Computed values

CsY2CAs in P4mm by PET-OMat-S (machine-learned potential) (remark: without LO-TO splitting) => highest phonon wavenumber at q = 0 (without LO–TO splitting) 353 1/cm
ordered Ta0.5Nb0.5SbO5 in Pm by PET-OMAD-S (machine-learned potential) (remark: without LO-TO splitting) => highest phonon wavenumber at q = 0 (without LO–TO splitting) 958 1/cm
CoAg in Pm-3m by DFT-PBE (remark: without LO-TO splitting) => highest phonon wavenumber at q = 0 (without LO–TO splitting) 209 1/cm
CsCu3O2 in P-3m1 by SevenNet-l3i5 (machine-learned potential) (remark: without LO-TO splitting) => highest phonon wavenumber at q = 0 (without LO–TO splitting) 565 1/cm
ordered Ga0.8Al0.2N in I-4m2 by DFT-PBE (remark: without LO-TO splitting) => highest phonon wavenumber at q = 0 (without LO–TO splitting) 741 1/cm
Pt6InSb in P4/mmm by PET-MAD-S 1.6 (machine-learned potential) (remark: without LO-TO splitting) => highest phonon wavenumber at q = 0 (without LO–TO splitting) 165 1/cm
Cu3Au-type Pt3Ni by DFT-PBE (remark: not the ground state; without LO-TO splitting) => highest phonon wavenumber at q = 0 (without LO–TO splitting) 199 1/cm
delta-AuSn in P63/mmc, +2% uniaxial strain along [11-20] by DFT-PBEsol (remark: without LO-TO splitting) => highest phonon wavenumber at q = 0 (without LO–TO splitting) 162 1/cm
InAlSb2 in P-4m2, +0.8% uniaxial strain along [001] by DFT-PBE (remark: without LO-TO splitting) => highest phonon wavenumber at q = 0 (without LO–TO splitting) 302 1/cm
Ba3NSb in Pm-3m, lattice fixed to that of Sr3NSb by DFT-PBE (remark: doubtful; without LO-TO splitting) => highest phonon wavenumber at q = 0 (without LO–TO splitting) 157 1/cm
BaAg5 in P6/mmm by DFT-PBE (remark: without LO-TO splitting) => highest phonon wavenumber at q = 0 (without LO–TO splitting) 161 1/cm
Ni2CuIn in F-43m by MACE-MPA-0 (machine-learned potential) (remark: without LO-TO splitting) => highest phonon wavenumber at q = 0 (without LO–TO splitting) 201 1/cm
ordered GaTe0.5Se0.5 in P-3m1, uniaxial strain ∥ [1-100]: -1.5% by PBE+D3(BJ) (remark: without LO-TO splitting) => highest phonon wavenumber at q = 0 (without LO–TO splitting) 296 1/cm
ZrNbN2 in P-6m2, +3% biaxial strain parallel to (0001) by DFT-PBE (remark: without LO-TO splitting) => highest phonon wavenumber at q = 0 (without LO–TO splitting) 608 1/cm
PNbS4 in I-4, -1% biaxial strain parallel to (001) by SevenNet-l3i5 (machine-learned potential) (remark: without LO-TO splitting) => highest phonon wavenumber at q = 0 (without LO–TO splitting) 394 1/cm
ScH3O3 in P63/m by DFT-PBEsol (remark: without LO-TO splitting) => highest phonon wavenumber at q = 0 (without LO–TO splitting) 3577 1/cm